Simulation summary

Ti_Ru substitutional defect in amorphous Ru46W28N26, mean over sites; PBEsol on r2SCAN geometries (remark: not checked against measurements; a learned potential made the glass; other atoms move most in some hops; some hops don't start from their lowest state; only 2 sites gave a value; sites were chosen for an easy hop of the host's atom); Em (hop into adjacent Ru vacancy) 0.10 eV
Li_Ru substitutional defect in amorphous Ru50Zr50, mean over sites; r2SCAN (remark: not checked against measurements; a learned potential made the glass; some hops end in hardly any well; sites were chosen for an easy hop of the host's atom); Em (hop into adjacent Ru vacancy) 0.55 eV